Computed values

According to r2SCAN+rVV10, PaYK2Se4 (space group No. 10) has a mean Bader basin volume (K) of 21.1 Å³, a mean Bader basin volume (Y) of 15.6 Å³, a mean Bader basin volume (Pa) of 23.1 Å³ and a mean Bader basin volume (Se) of 37.7 Å³. At the r2SCAN meta-GGA level, SnPd14Mg (space group No. 123) shows a mean Bader basin volume (Mg) of 5.3 Å³, a mean Bader basin volume (Pd) of 16.0 Å³ and a mean Bader basin volume (Sn) of 14.7 Å³. At the r2SCAN+rVV10 level, C13H16Cl3NO7 (space group P-1) shows a mean Bader basin volume (C) of 7.0 Å³, a mean Bader basin volume (H) of 6.0 Å³, a mean Bader basin volume (O) of 16.0 Å³, a mean Bader basin volume (N) of 12.8 Å³ and a mean Bader basin volume (Cl) of 28.2 Å³. According to r2SCAN meta-GGA, ScAlSn (space group Cmcm) has a mean Bader basin volume (Sc) of 12.6 Å³, a mean Bader basin volume (Al) of 17.7 Å³ and a mean Bader basin volume (Sn) of 33.2 Å³. At the r2SCAN meta-GGA level, InK3F6 (space group No. 14) shows a mean Bader basin volume (K) of 19.8 Å³, a mean Bader basin volume (In) of 11.2 Å³ and a mean Bader basin volume (F) of 17.5 Å³. According to r2SCAN meta-GGA, Sr3AgIn3 (space group C2/m) has a mean Bader basin volume (Sr) of 22.9 Å³, a mean Bader basin volume (Ag) of 30.5 Å³ and a mean Bader basin volume (In) of 42.2 Å³. At the r2SCAN+U+rVV10 level, VCaCs2Cl6 (space group No. 225) shows a mean Bader basin volume (Cs) of 36.1 Å³, a mean Bader basin volume (Ca) of 12.7 Å³, a mean Bader basin volume (V) of 11.3 Å³ and a mean Bader basin volume (Cl) of 30.5 Å³. According to r2SCAN meta-GGA, Cu2Ni4La3 (space group No. 12) has a mean Bader basin volume (La) of 22.0 Å³, a mean Bader basin volume (Ni) of 18.5 Å³ and a mean Bader basin volume (Cu) of 18.1 Å³. According to r2SCAN meta-GGA, ZrSc2P2 (space group No. 127) has a mean Bader basin volume (Sc) of 11.3 Å³, a mean Bader basin volume (Zr) of 19.9 Å³ and a mean Bader basin volume (P) of 24.2 Å³. According to r2SCAN meta-GGA, Mg2AgGa7 (space group P-4m2) has a mean Bader basin volume (Mg) of 8.8 Å³, a mean Bader basin volume (Ag) of 21.3 Å³ and a mean Bader basin volume (Ga) of 21.5 Å³. At the r2SCAN meta-GGA level, Fr3KSe2O6 (space group No. 164) shows a mean Bader basin volume (Fr) of 41.2 Å³, a mean Bader basin volume (K) of 19.5 Å³, a mean Bader basin volume (Se) of 21.7 Å³ and a mean Bader basin volume (O) of 17.8 Å³. At the r2SCAN meta-GGA level, Ni2Hf4S (space group No. 12) shows a mean Bader basin volume (Hf) of 16.2 Å³, a mean Bader basin volume (Ni) of 19.5 Å³ and a mean Bader basin volume (S) of 19.6 Å³. According to r2SCAN meta-GGA, Zr5Ti (space group Amm2) has a mean Bader basin volume (Zr) of 23.3 Å³ and a mean Bader basin volume (Ti) of 18.2 Å³. At the r2SCAN+U level, CsCr(PO4)2 (space group C2/m) shows a mean Bader basin volume (Cs) of 36.2 Å³, a mean Bader basin volume (Cr) of 6.4 Å³, a mean Bader basin volume (P) of 2.9 Å³ and a mean Bader basin volume (O) of 15.5 Å³. According to r2SCAN meta-GGA, NiNb2Se4 (space group No. 12) has a mean Bader basin volume (Ni) of 11.6 Å³, a mean Bader basin volume (Nb) of 14.1 Å³ and a mean Bader basin volume (Se) of 23.8 Å³. According to r2SCAN meta-GGA, MgCu8Sn3 (space group P3m1) has a mean Bader basin volume (Mg) of 5.9 Å³, a mean Bader basin volume (Cu) of 13.7 Å³ and a mean Bader basin volume (Sn) of 20.8 Å³. According to r2SCAN+rVV10, C12H10F13IN2S (space group No. 2) has a mean Bader basin volume (C) of 6.6 Å³, a mean Bader basin volume (H) of 6.0 Å³, a mean Bader basin volume (N) of 11.7 Å³, a mean Bader basin volume (S) of 24.8 Å³, a mean Bader basin volume (I) of 54.8 Å³ and a mean Bader basin volume (F) of 14.2 Å³. At the r2SCAN+rVV10 level, Fr2Cu2TiTe4 (space group C222) shows a mean Bader basin volume (Fr) of 40.8 Å³, a mean Bader basin volume (Cu) of 16.8 Å³, a mean Bader basin volume (Ti) of 12.0 Å³ and a mean Bader basin volume (Te) of 42.0 Å³. At the r2SCAN meta-GGA level, Ru3Ir5 (space group I-4m2) shows a mean Bader basin volume (Ru) of 12.7 Å³ and a mean Bader basin volume (Ir) of 14.7 Å³. At the r2SCAN+U level, Ag2NiScF7 (space group Imm2) shows a mean Bader basin volume (Ag) of 19.9 Å³, a mean Bader basin volume (Ni) of 8.6 Å³, a mean Bader basin volume (Sc) of 8.1 Å³ and a mean Bader basin volume (F) of 13.6 Å³. According to r2SCAN+rVV10, Pb2GeSbS5 (space group No. 36) has a mean Bader basin volume (Pb) of 23.8 Å³, a mean Bader basin volume (Ge) of 14.7 Å³, a mean Bader basin volume (Sb) of 22.0 Å³ and a mean Bader basin volume (S) of 26.3 Å³. According to r2SCAN meta-GGA, Ti5TaPt2 (space group P-4m2) has a mean Bader basin volume (Ti) of 11.5 Å³, a mean Bader basin volume (Ta) of 18.1 Å³ and a mean Bader basin volume (Pt) of 26.7 Å³. At the r2SCAN meta-GGA level, AlCaSr (space group No. 62) shows a mean Bader basin volume (Sr) of 24.7 Å³, a mean Bader basin volume (Ca) of 18.7 Å³ and a mean Bader basin volume (Al) of 61.4 Å³. At the r2SCAN meta-GGA level, ZnPd5Zr (space group No. 123) shows a mean Bader basin volume (Zr) of 12.4 Å³, a mean Bader basin volume (Pd) of 17.8 Å³ and a mean Bader basin volume (Zn) of 11.4 Å³. At the r2SCAN+U level, FeCoYO5 (space group No. 14) shows a mean Bader basin volume (Y) of 12.0 Å³, a mean Bader basin volume (Co) of 6.7 Å³, a mean Bader basin volume (Fe) of 8.5 Å³ and a mean Bader basin volume (O) of 12.0 Å³. According to r2SCAN meta-GGA, Y6MnGe2S14 (space group P3) has a mean Bader basin volume (Y) of 14.6 Å³, a mean Bader basin volume (Mn) of 10.9 Å³, a mean Bader basin volume (Ge) of 11.8 Å³ and a mean Bader basin volume (S) of 26.1 Å³. At the r2SCAN+rVV10 level, Cs3SnBr7 (space group P4/mbm) shows a mean Bader basin volume (Cs) of 40.6 Å³, a mean Bader basin volume (Sn) of 14.3 Å³ and a mean Bader basin volume (Br) of 40.7 Å³. At the r2SCAN+U level, UHgBr6 (space group No. 2) shows a mean Bader basin volume (Hg) of 22.8 Å³, a mean Bader basin volume (U) of 20.5 Å³ and a mean Bader basin volume (Br) of 37.9 Å³. At the r2SCAN meta-GGA level, CuPt3Y4 (space group No. 25) shows a mean Bader basin volume (Y) of 15.7 Å³, a mean Bader basin volume (Pt) of 30.0 Å³ and a mean Bader basin volume (Cu) of 23.6 Å³. According to r2SCAN meta-GGA, Al3GaLa3 (space group No. 12) has a mean Bader basin volume (La) of 26.7 Å³, a mean Bader basin volume (Ga) of 28.1 Å³ and a mean Bader basin volume (Al) of 26.5 Å³. According to r2SCAN meta-GGA, Mo6HfCs8O24 (space group No. 12) has a mean Bader basin volume (Cs) of 34.6 Å³, a mean Bader basin volume (Hf) of 10.2 Å³, a mean Bader basin volume (Mo) of 11.4 Å³ and a mean Bader basin volume (O) of 18.5 Å³. According to r2SCAN meta-GGA, Mn4Se2S3 (space group C2/m) has a mean Bader basin volume (Mn) of 11.0 Å³, a mean Bader basin volume (Se) of 28.4 Å³ and a mean Bader basin volume (S) of 23.3 Å³.